DFT (PBEsol) run on wurtzite silicon carbide(11-20) surface, 9.2 Å film, hydrogen-capped finished: ionization energy = 5.08 eV
DFT (PBE) run on AsSbBrCl2I3, nanosheet (remark: doubtful) finished: ionization energy = 6.84 eV